[ωB97X-D3(BJ)] gaseous MoO2(Me-amd)2⁺, doublet, cation of: bis(N,N'-dimethylacetamidinato)dioxomolybdenum: smallest N-Mo-O angle = 84 degrees, largest N-Mo-O angle = 148 degrees, O-Mo-O angle = 107 degrees